First-principles data

SnTiC2 in #166, at 6 GPa by PBE+SOC => N(E) within ~0.2 eV of EF 0.196 states/eV per atom, Fermi velocity averaged over the Fermi surface 5.079 10⁵ m/s
HfAlC2 in #123 by PET-OMat-S (machine-learned potential) => V/N 11.5 Å³ per atom